Simulation summary

trigonal CoPd2In2 (space group P3m1) / optPBE-vdW / formation energy from the elements -0.10 eV per atom
orthorhombic Ni5Al (space group Cmmm) / EAM (force field) (remark: without LO-TO splitting) / highest optical phonon frequency at Γ 338 cm^-1